DFT results

At the transition-state theory on optB88-vdW//r2SCAN+rVV10 (no better than guessing on published processes) level, the initial uptake of bis(tert-butylimido)bis(dimethylamido)molybdenum after the inhibitor 3-hexyne (100 Pa; a full layer wherever it stays) on bare Mo(110) versus amorphous SiO2 with 4.1 OH per nm² (precursor at 10 Pa) (remark: r2SCAN+rVV10 missed its lab check on sticking probabilities; first steps on ideal surfaces, not a film's selectivity; one patch of a glass that a learned potential made; the slab has a lower form; this approach missed its lab check on selectivity; uptake on Mo(110) is rough; uptake on SiO2 may be too high) shows a log10 of the uptake rate on Mo(110) over that on SiO2 (150 °C) of -44.8, a log10 of the uptake rate on Mo(110) over that on SiO2 (250 °C) of -38.4 and a log10 of the uptake rate on Mo(110) over that on SiO2 (350 °C) of -34.0.